[r2SCAN+rVV10] AuCsSiS3 (C2/m): hole effective mass along the b axis = 1.0 m_0, mh* at 3° from [10−1] = 1.1 m_0, effective hole mass along a direction tilted 21° from the normal to the a–b plane = 1.2 m_0
[r2SCAN+U] TiMnLaSrO6 (Pc): hole effective mass along the b axis = 0.57 m_0, mh* (∥ a) = 0.62 m_0